Calculated properties

anatase TiO2 with 2 La for Ti and 1 O vacancy in 12 formula units (lowest arrangement found, stress-free, space group P1, the ideal anatase cell's axes a ≤ b) was studied in PBEsol on r²SCAN+rVV10 geometries (remark: this method missed its lab check; the anatase cell is partly reconstructed), where its optical permittivity along a equals 5.63, its optical permittivity along b equals 5.74 and its optical permittivity along c equals 5.40.
Within r2SCAN meta-GGA, the Σ9 (221)[1-10] symmetric tilt grain boundary in bcc Mo is found to have a shortest Mo-Mo distance of 2.41 Å.
Within DD-PBE0 on HSE06 geometries, Mg on Si's site next to interstitial H in beta-Si3N4 (P63/m) (charge 0, spin 1/2, about Cs symmetry, nucleus: Si with 4 N at 1.73 to 1.74 Å, 3.33 Å from the atom with the most spin, mean of 2 alike) (remark: the isotropic part lacks core polarization) is found to have an isotropic ²⁹Si hyperfine coupling a of 3.68 MHz and an axial ²⁹Si hyperfine coupling b (A∥ = a + 2b) of -0.60 MHz.
Within DFT (PBEsol), silicon atoms randomly occupying zirconium lattice sites in zirconium monosilicide (Cmcm) (6.2 per 100 lattice sites, or 12% of the Zr sites) (remark: many defects may have changed form on relaxing; not fully relaxed) is found to have a shortest distance from Zr to the nearest Zr of 3.25 Å, a shortest distance from Zr to the nearest Si of 2.65 Å and a shortest distance from Si to the nearest Si of 2.27 Å.